Task: estimate the DFT (PBEsol) result for rhombohedral Hf3La2CN4 in R-3m.
Answer: formation enthalpy -1.6 eV atom⁻¹

Q: What does DFT (PBEsol) give for NbSiC2 in P3m1?
A: The formation enthalpy is 0.0 eV atom⁻¹.

Q: What does r2SCAN meta-GGA give for monoclinic ordered Sc0.6Ga0.4N in C2/m (remark: doubtful: it includes the strain energy of another functional's geometry)?
A: The formation enthalpy is -1.3 eV atom⁻¹.

Q: What does vdW-DF-cx give for LiHg3 in P63/mmc (remark: doubtful: it includes the strain energy of another functional's geometry)?
A: The formation enthalpy is -0.2 eV atom⁻¹.
Experiment gives it a formation enthalpy of -113 kJ/mol.

Task: estimate the SevenNet-l3i5 (machine-learned potential) result for tetragonal gold dioxide (AuO2) in I4_1/amd.
Answer: formation enthalpy 0.3 eV atom⁻¹

Task: estimate the DFT-LDA result for monoclinic Sn2TaS5Se in Cm (remark: doubtful: it includes the strain energy of another functional's geometry).
Answer: formation enthalpy -0.7 eV atom⁻¹

Task: estimate the MACE-MPA-0+D3(BJ) (machine-learned potential) result for a sheet of monoclinic Mo3S4Se2 in Cm (thickness 1 layer).
Answer: formation enthalpy -0.8 eV atom⁻¹

Q: What does rev-vdW-DF2 give for trigonal HfSeTe in P3m1?
A: The formation enthalpy is -1.1 eV atom⁻¹.

Q: What does DFT (PBE) give for monoclinic InNa5Se4 in P2_1/m (remark: doubtful: it includes the strain energy of another functional's geometry)?
A: The formation enthalpy is -1.0 eV atom⁻¹.

Task: estimate the WC result for orthorhombic MoSnV2O8 in Immm (remark: doubtful: it includes the strain energy of another functional's geometry).
Answer: formation enthalpy -2.1 eV atom⁻¹

Task: estimate the PBE+D3(BJ) result for a sheet of H3OF in Pnma (1 layer).
Answer: formation enthalpy -1.3 eV atom⁻¹

Q: What does PET-OMAD-S (machine-learned potential) give for rhombohedral Al4CuPt3 in R3?
A: The formation enthalpy is -0.9 eV atom⁻¹.

Task: estimate the revPBE result for Cs2MnH5F in I4mm (remark: doubtful: it includes the strain energy of another functional's geometry).
Answer: formation enthalpy -0.5 eV atom⁻¹

Task: estimate the DFT-LDA result for orthorhombic Al2ScYN4 in Pmm2.
Answer: formation enthalpy -2.0 eV atom⁻¹

Task: estimate the DFT-LDA result for C14 Al2Hf in P6_3/mmc (remark: doubtful: it includes the strain energy of another functional's geometry).
Answer: formation enthalpy -0.5 eV atom⁻¹

Task: estimate the PBE+D3(BJ) result for trigonal ZrPI in P3m1.
Answer: formation enthalpy -1.0 eV atom⁻¹